Simulation summary

Q: What does LAK with a full core hole on r²SCAN geometries give for an O atom (neighbours Zn at 1.97 Å (which has 4 O), In at 2.17 Å (6 O), In at 2.17 Å (6 O), In at 2.22 Å (5 O)) in amorphous In-Zn oxide (In:Zn = 1:1) (defect-free, quenched sample 3, 1 eV broadening, energy scale calibrated to ZnO's measured peak) (remark: such values missed their lab check; a learned potential made the glass)?
A: The E_onset (O K-edge, σ = 0.25 Mb) is 531.76 eV, the E_centroid (O K-edge XAS, 528–548 eV) is 538.48 eV, the X-ray absorption peak energy Ep (O K edge, 1st of 2 peaks) is 533.9 eV and the O K-edge photoabsorption peak location (no. 2 of 2) is 539.0 eV.